[r2SCANh] Sr27Se20S6 (R-3m, #166): calculated energy band gap = 0.91 eV
[r2SCAN+rVV10] Zn2Ba3O5 (P21/m, #11): calculated energy band gap = 2.72 eV
[HSE06] K2Se2O7 (C2): calculated energy band gap = 5.26 eV
[r2SCAN] MoSi3 (P-1): calculated energy band gap = 0.00 eV